Q: What does PBE give for Ga5As4Sb (space group R3m, rhombohedral)?
A: The lowest optical phonon frequency at Γ (imaginary shown as negative) is 37.60 cm-1.

Task: estimate the PBEsol result for a (110) slab of half-Heusler ScNiSb (space group F-43m, cubic) (8.5 Å film).
Answer: surface energy γ 1.59 J/m²